Calculated properties

formula; system; functional; remark; result
bilayer of BiTeBr (Te-Bi-Br from the bottom) in AbC BcA stacking; stacking order: bottom → top, anions: uppercase; r2SCAN+rVV10; not checked against measurements; calculated band gap 1.2 eV
Mg,Ta co-doped antipolar orthorhombic Pbca ZrO2 with 3.12% Mg and 6.25% Ta on the cation sites; zero stress, one Zr29Ta2MgO64 special quasirandom structure (SQS); DFT (PBEsol); not checked against measurements; calculated band gap (counting any defect levels) 3.6 eV